Calculated properties

At the r2SCAN, against HSE06's band edges level, Na on the Cd site (Na_{Cd}) in beta-cadmium diphosphide shows an acceptor ionisation energy (EA − EV) of 0.20 eV, an ionisation energy of the defect's deepest level with respect to the closer band edge of 0.20 eV, a defect emission peak energy of 1.88 eV and a classical carrier capture barrier ΔEb of 13.70 eV.

At the DFT (r2SCAN) level, a (100) slab of cubic Ga2Ni6Nd3 (Im-3m) (no spin) shows a surface energy σ of 1.38 J m⁻².

According to DFT (r2SCAN), monoclinic YBrF2 (P2_1/m) has a ΔHf of -3.68 eV per atom.

According to the study of a defect (r2SCAN, against HSE06's band edges), Cr on the Ti site (Cr_{Ti}) in monoclinic lanthanum dititanate (La2Ti2O7) (P2_1) has a ΔEf of the defect at midgap under optimal growth conditions for its formation of 0.26 eV.

At the DFT (r2SCAN) level, Zn7Si9Sb16 (P-4) shows a computed band-gap energy of 0.00 eV.

At the DFT (r2SCAN) level, rhombohedral BiSc2Se (R-3m) shows an elongation of the equilibrium crystal habit of 1.02, a Wulff shape flatness of 1, a fraction of the Wulff shape covered by the predominant {hkl} family of 100 %, a Wulff-averaged surface energy of 0.448 J m⁻², an E_f of a 5 nm nanoparticle of -1.192 eV per atom and a sphericity Ψ of the equilibrium particle shape of 0.81.

At the DFT (r2SCAN) level, a (011) slab of triclinic Pt13B2 (P-1) shows a surface energy σ of 2.00 J m⁻².

At the r2SCAN+rVV10 level, Pt2Mo-type MoNi2 (Immm) shows an atomic volume of 11.9 Å^3/atom.

According to DFT (r2SCAN), rhombohedral Ti4N3 (R-3m) has an elongation of the equilibrium crystal habit of 1.07, a Wulff shape flatness of 1, a fraction of the Wulff shape covered by the predominant {hkl} family of 88 %, a Wulff-averaged surface energy of 1.77 J m⁻², an E_f of a 5 nm nanoparticle of -1.576 eV per atom and a sphericity Ψ of the equilibrium particle shape of 0.82.

At the DFT (r2SCAN) level, Y2SiS (I41/amd) shows a ρ of 4.24 g/cc, a decomposition energy ΔEd (compound minus competing phases) of 17 meV/atom, a cohesive energy of 5.58 eV per atom and a density of states at the Fermi energy of 0.15 per eV per atom.

According to DFT (r2SCAN), orthorhombic Bi2RhLi (Cmcm) has a shear elastic modulus of 12 GPa and a Young's modulus of 34 GPa.

At the DFT (r2SCAN) level, the (221) surface of Ag2CdSiTe3Se (Cm) shows a surface energy σ of 0.29 J m⁻².

According to DFT (r2SCAN), the (100) surface of Ba3MgO (Pm-3m) has a r2SCAN E_ads(H2, molecular) of -0.09 eV.

According to DFT (r2SCAN), tetragonal Ga5PtTm (P4/mmm) has a ΔHf of -0.59 eV per atom.

According to DFT (r2SCAN), hexagonal Al7C3N3 (P6_3mc) has an elongation of the equilibrium crystal habit of 1, a Wulff shape flatness of 1.222, a fraction of the Wulff shape covered by the predominant {hkl} family of 60 %, a Wulff-averaged surface energy of 1.40 J m⁻² and an E_f of a 5 nm nanoparticle of -0.623 eV per atom.

According to the study of adsorption in HSE06+D4 (starting from r2SCAN's structures), a (101) slab of triclinic K2GeSe3 (P-1) has an energy of adsorption of carbon from D4-corrected HSE06 of 5.00 eV.

At the DFT (r2SCAN) level, a (11-22) slab of hexagonal Al3ZnHf2 (P6_3/mmc) shows an E_vac − EF of 4.07 eV.

According to DFT (r2SCAN), tetragonal CuHfSi2 (P4/nmm) has a mean formation energy of a set of vacancies of 2.00 eV.

According to the study of a defect (r2SCAN+rVV10, against HSE06's band edges), I in an interstitial position (I_{i}) in tetragonal In3Hg2Ag3Te8 (P-4) has a ΔEf of the defect at midgap under optimal growth conditions for its formation of 2.19 eV and a midgap interstitial formation energy E_form relative to the elemental phase of 1.13 eV.

According to DFT (r2SCAN), hexagonal Cu3Th (P6_3/mmc) has a ρ of 9.83 g/cc, a decomposition energy ΔEd (compound minus competing phases) of 78 meV/atom, a cohesive energy of 4.49 eV per atom and a density of states at the Fermi energy of 0.48 per eV per atom.

At the r2SCANh level, tetragonal TaTi15O32 (P-4m2) shows a magnetization M of 0.00 μ_B/atom.

At the DFT (r2SCAN) level, cubic Zn2MoHf3 (Fd-3m) shows a ρ of 11.55 g/cc, a decomposition energy ΔEd (compound minus competing phases) of 226 meV/atom, a cohesive energy of 4.61 eV per atom and a density of states at the Fermi energy of 0.75 per eV per atom.

According to DFT (r2SCAN), a (100) slab of tetragonal Bi3Ca5O (I4/mcm) has a surface energy σ of 0.59 J m⁻².

At the r2SCAN+rVV10 level, monoclinic Cd2Si2As3P (C2) shows a bulk modulus of 74 GPa.